Calculated properties

compound  method  remark  electron barrier [eV]  hole barrier [eV]
PdSn4 on GaN(0001)  r2SCAN with HSE06 band edges  this method failed its lab check  1.01  2.14
LaSi on Si(001), with segregated Sb  r2SCAN with HSE06 band edges  this method failed its lab check  0.24  0.88
monolayer MoSe2 on NiSi2(110)  r2SCAN+rVV10 with HSE06 band edges  this method failed a lab check: a barrier's change between two contacts, against spectra  0.98  0.825
TiAl3(112) on ZnSiO3(110)  r2SCAN+rVV10 with HSE06 band edges  this method failed a lab check: a barrier's change between two metals on one substrate  1.79  3.76